Computed values

Calculations on Ca2CdWO6 [P21/c] with r²SCAN yield a DOS effective mass of electrons mde of 1.17 m_0, a lightest principal electron mass of 0.92 m_0, a largest principal value of the conduction-band effective mass tensor of 2.34 m_0, an interband spacing to the next-higher band at the electron band edge of 0.40 eV, a valence-band DOS effective mass of 11.85 m_0 and a hole effective mass in the lightest direction of 3.34 m_0.